DFT results

Crystal & Symmetry & Case & Functional & Remark & Result & experiment \\
\hline
As2TeO8 & Cc & - & r2SCAN+rVV10 & - & magnetic moment per atom 0.00 Bohr magnetons per atom & - \\
La$_2$O$_2$Te & P$\bar{3}$m1, no. 164 & - & DFT (r2SCAN) & - & magnetic moment per atom 0.00 Bohr magnetons per atom & - \\
Ag$_2$TiO$_3$ & Cmcm, no. 63 & - & r2SCAN+U & - & ρ$_{calc}$ 5.37 g/cm³; energy above the lowest-energy combination of other phases 86 meV atom⁻¹ & - \\
Tb3Au5Zn6 & Immm & - & DFT (r2SCAN) & 4f levels left out & calculated band gap 0.00 eV & - \\
Cs$_5$SiBiAs$_2$ & Pnma, no. 62 & - & DFT (r2SCAN) & - & κ$_L$ along a at 300 K (BTE, r2SCAN) 0.18 W/mK; r2SCAN lattice thermal conductivity κ$_L$ in the b direction at 300 K from the phonon Boltzmann equation 0.29 W/mK; lattice thermal conductivity along the c axis at 300 K (BTE, r2SCAN) 0.17 W/mK; cutoff MFP giving half of the total lattice thermal conductivity at 300 K by the BTE with the r2SCAN meta-GGA 3.2 nm; direction-averaged phonon thermal conductivity of the isotopically pure crystal at 300 K from the Boltzmann transport equation with r2SCAN 0.22 W/mK; four-phonon scattering rate of heat-carrying phonons normalized to their total rate at 300 K (Boltzmann equation, r2SCAN functional) 17.6 % & - \\
Nb$_2$Mo$_2$C$_3$ & Pmn2$_1$, no. 31 & - & DFT (r2SCAN) & - & E$_f$ -0.34 eV atom⁻¹ & - \\
Ba3Si6O7(CN2)2N4 & P1 & - & PBE0 & - & cell volume per atom 14.8 A^3/atom & - \\
CuGaSi$_2$As$_4$ & I$\bar{4}$, no. 82 & - & DFT (r2SCAN) & - & ρ$_{calc}$ 4.83 g/cm³; energy above the lowest-energy combination of other phases -13 meV atom⁻¹; cohesive energy 3.65 eV atom⁻¹ & - \\
CaF$_2$ & P4$_2$/mnm, no. 136 & - & DFT (r2SCAN) & - & ρ$_{calc}$ 2.73 g/cm³; cohesive energy 5.44 eV atom⁻¹ & CaF2 (Fm-3m): cohesive energy 5.35 eV per atom; CaF2 (cubic, Fm-3m): density 3.18 g/cm³ (293 K) \\
LaTiN$_2$ & Pnma, no. 62 & wavelength: 5000, thickness: 10 & r2SCAN, from the optical spectrum & - & free-carrier plasma energy 2.43 eV & - \\
Al$_5$Si$_3$ & Pmma, no. 51 & - & DFT (r2SCAN) & - & E$_f$ 0.06 eV atom⁻¹ & - \\
calciborite (CaB$_2$O$_4$) & Pccn, no. 56 & - & DFT (r2SCAN) & - & electronic dielectric constant 2.76; minimum optical phonon frequency at q = 0 74 cm^-1; highest Γ-point phonon frequency including LO–TO splitting 1458 cm^-1 & - \\
CuCdGe$_3$As$_5$ & P1, no. 1 & - & r2SCAN+rVV10 & - & E$_f$ -0.07 eV atom⁻¹ & - \\
thortveitite-type Cd$_2$V$_2$O$_7$ & - & - & SCAN & - & ρ$_{calc}$ 4.74 g/cm³ & - \\
BaGe$_2$PN$_5$ & Pna2$_1$, no. 33 & - & r2SCAN+rVV10 & - & K$_0$ 145 GPa & - \\
Bi$_2$Ti$_2$O$_7$ & P2$_1$, no. 4 & - & DFT (r2SCAN) & - & E$_f$ -2.41 eV atom⁻¹ & - \\